formula	symmetry	case	functional	remark	result	experiment
trigonal Pt$_2$SSe$_2$Te	P3m1	-	rVV10	-	density of states N(E) averaged over approximately E$_F$ ± 0.2 eV 0.328 states/eV per atom; Voigt–Reuss–Hill shear modulus 29.48 GPa; Young's modulus (Voigt–Reuss–Hill average) 74.78 GPa; C$_{11}$ 152.1 GPa; C$_{12}$ 52.24 GPa; C$_{13}$ 36.18 GPa	-
rhombohedral Mo$_2$Ti$_3$	R$\bar{3}$m	+2% biaxial strain in the (0001) plane	PBEsol	-	computed band gap 0.0 eV	-
LaY3Te4F4	P2/m	-	r²SCAN	-	cell volume per atom 25 Å³ per atom	-
wurtzite GaN	-	+1.2% uniaxial strain along [1-100]	N12-SX	-	computed min. direct gap 3.377 eV	unstrained GaN (2H, P63mc): band gap 3.39 eV (300 K)
orthorhombic Ca$_2$GaSi$_3$	Pmm2	-	rev-vdW-DF2	doubtful: it includes the strain energy of another functional's geometry	formation energy -0.4 eV per atom	-
rhombohedral Mo$_6$Nb	R$\bar{3}$m	-	PBEsol	-	C$_{33}$ 403.5 GPa; C$_{44}$ 141.3 GPa; ν (Hill average) 0.301; longitudinal wave velocity of the polycrystalline aggregate 6.502 km s⁻¹; polycrystalline transverse sound velocity 3.468 km s⁻¹; θ$_D$ from elastic constants 461.7 K	-
orthorhombic Ba$_6$Cd$_2$In$_3$Na	Immm	-1% biaxial strain in the (010) plane	r²SCAN	without LO-TO splitting	highest Γ-point phonon frequency 124 cm^-1	-
TiCuB	Cmcm	-	LDA	-	cell volume per atom 10 Å³ per atom	-
tetragonal Au$_2$MgSn	P4/mmm	-	PET-OMAD-S (machine-learned potential)	without LO-TO splitting	highest Γ-point phonon frequency 206 cm^-1	-
AlGaTe2	Cm	-	DD-PBE0	-	computed band gap 2.0 eV	-
PdRh2Al3	P-3m1	-	PBEsol	-	computed band gap 0.0 eV	-
tetragonal InTa$_3$	P4/mmm	+1.2% biaxial strain in the (100) plane	r²SCAN	-	lowest optical phonon frequency at Γ (imaginary shown as negative) 106.2 cm^-1	-
corundum-type In$_2$S$_3$	-	+3% shear strain between [0001] and [1-100]	LDA	-	lowest optical phonon frequency at Γ (imaginary shown as negative) 61.00 cm^-1	-
hexagonal Nd$_2$P$_2$PdPt	P$\bar{6}$m2	on the lattice of La2PtPdP2	PBEsol	-	mean nearest-neighbour (NN) spacing 2.668 Å; Nd-site bond length averaged over the 12 nearest neighbours 3.149 Å	-
orthorhombic IrO$_4$Ru	Cmmm	-	r²SCAN	-	lattice constant a 6.336 Å; lattice parameter b 6.340 Å; unit-cell parameter c 3.137 Å; crystal density 9.417 g cm⁻³; mean nearest-neighbour (NN) spacing 1.948 Å	-
cubic F$_6$NiZr	Fm$\bar{3}$m	-	PBE0-1/3	-	computed band gap 9.0 eV	-
rhombohedral GaInSe$_2$	R3m	-	vdW-DF-cx	-	lowest optical phonon frequency at Γ (imaginary shown as negative) 67.96 cm^-1	-
Sc4In3N7	R3m	-	PET-OMat-S+D3(BJ) (machine-learned potential)	-	bulk modulus 189 GPa	-
orthorhombic Pb$_2$SeTe	Pmmn	-	PBEsol	-	cell volume per atom 31 Å³ per atom	-
Zn2HfSiO6	R3	-	PBEsol	-	lowest optical phonon frequency at Γ (imaginary shown as negative) 61.01 cm^-1; average ε$_∞$ 4.554; zero-frequency electronic refractive index (directional average) 2.134; Δn (n$_e$ − n$_o$) -0.034	-
trigonal Ca$_2$In$_2$S$_5$	P$\bar{3}$m1	+1.6% biaxial strain in the (0001) plane	rVV10	-	cell volume per atom 26 Å³ per atom	-
orthorhombic Fe$_2$IrRuSi$_4$Sr$_2$	C222	-	HSEsol	doubtful	largest atomic spin magnetic moment 2.268 μ_B	-
CsRbLiAlH6	P3m1	-	r²SCAN	-	static ε$_r$ 7	-
tetragonal Al$_4$Nb$_2$Sc	I4/mmm	on the lattice of ScW2Al4	HSE06	-	density of states N(E) averaged over approximately E$_F$ ± 0.2 eV 0.298 states/eV per atom	-